Q: What does r²SCAN give for ordered Re-for-Ru substitution (1 per 16 Ru sites) in Ru (ruthenium metal) (P6_3/mmc) (neutral Ru15Re supercell, space group P-6m2) (remark: good to about 1 Å³)?
A: The volume change per Re atom (from the pure host) is 1.0 Å³.